Relaxed structures from a DFT study of the reaction MoCl5* → MoCl4* + Cl* on Mo(321) precovered with 7.2 CO per nm²

They can include metastable forms and reference structures, such as a clean host or a free molecule. Learned potentials proposed many of the starting structures, and made any amorphous part.

A slab (C8Mo66O8), relaxed in rev-vdW-DF2 with the first 30 atoms held:
82
Lattice="9.9571 0 0 -1.9914 11.1768 0 0 0 25" pbc="T T F"
Mo 0 0 6
Mo 7.966 1.863 6
Mo 5.974 3.726 6
Mo 3.983 5.588 6
Mo 1.991 7.451 6
Mo 0 9.314 6
Mo 2.987 0.532 6.841
Mo 0.996 2.395 6.841
Mo 8.961 4.258 6.841
Mo 6.97 6.121 6.841
Mo 4.978 7.983 6.841
Mo 2.987 9.846 6.841
Mo 5.974 1.065 7.683
Mo 3.983 2.927 7.683
Mo 1.991 4.79 7.683
Mo 0 6.653 7.683
Mo 7.966 8.516 7.683
Mo 5.974 10.379 7.683
Mo 8.961 1.597 8.525
Mo 6.97 3.46 8.525
Mo 4.978 5.322 8.525
Mo 2.987 7.185 8.525
Mo 0.996 9.048 8.525
Mo -0.996 10.911 8.525
Mo 3.983 0.266 9.366
Mo 1.991 2.129 9.366
Mo 0 3.992 9.366
Mo 7.966 5.854 9.366
Mo 5.974 7.717 9.366
Mo 3.983 9.58 9.366
Mo 6.995 0.776 10.214
Mo 4.984 2.641 10.219
Mo 2.993 4.531 10.198
Mo 0.996 6.386 10.177
Mo -0.979 8.246 10.215
Mo 6.987 10.097 10.206
Mo 7.994 3.194 11.046
Mo 5.995 5.041 11.043
Mo 4.007 6.898 11.028
Mo 0.045 1.31 11.086
Mo 2.033 8.757 11.078
Mo 0.042 10.641 11.073
Mo 3.01 1.88 11.917
Mo 1.037 3.726 11.856
Mo -0.957 5.588 11.894
Mo 6.979 7.413 11.932
Mo 5.01 9.261 11.919
Mo 2.986 11.15 11.894
Mo 8.013 0.506 12.71
Mo 6.028 2.285 12.732
Mo 4.043 4.203 12.71
Mo 1.993 6.111 12.712
Mo 8.015 9.767 12.734
Mo 0.022 7.976 12.763
Mo 8.964 2.939 13.535
Mo 2.999 8.541 13.533
Mo 1.002 10.373 13.468
Mo 0.982 1.03 13.556
Mo 6.92 4.698 13.649
Mo 4.867 6.623 13.68
Mo -0.128 5.333 14.242
Mo 7.886 7.196 14.213
Mo 3.883 10.833 14.271
Mo 3.991 1.778 14.377
Mo 1.894 3.618 14.403
C 3.141 5.547 14.433
C 5.405 3.56 14.536
C 7.572 10.942 14.528
Mo 5.988 9.309 14.558
C 8.189 2.301 15.322
C 5.22 7.452 15.434
C 7.57 5.181 15.533
O 2.768 5.12 15.6
C 2.461 11.146 15.65
O 4.919 3.192 15.652
O 7.093 10.644 15.681
C 1.289 2.396 15.928
O 3.604 0.339 16.42
O 7.77 1.986 16.352
O 5.533 8.106 16.418
O 7.76 5.245 16.696
O 0.987 1.834 16.897
